Simulation summary

α-cristobalite SiO2(101) with 4.9 NH2 per nm², band of the scissor of NH2 bonded to Si (the lower in wavenumber of 2 such; 4 modes per cell), 1.6 nm² cell by DFT-PBEsol (remark: not checked against measurements; one of several forms of this termination; rough, from few k-points) -> infrared intensity per cell, sum of the two in-plane polarizations 31 km/mol
unpassivated Si(100) reconstructed into asymmetric dimers with p(2×2) periodicity, band of the rock of CH3 bonded to N (mixed with the rock of CH3 bonded to C; the lower in wavenumber of 2 such; 7 modes per cell) at the reacting site after the step Hf(NEtMe)4 → Hf(NEtMe)3* + NEtMe*, 1.2 nm² cell by DFT-PBEsol (remark: not checked against measurements; the product may have lower forms; rough, from few k-points) -> infrared intensity per cell, sum of the two in-plane polarizations 210 km/mol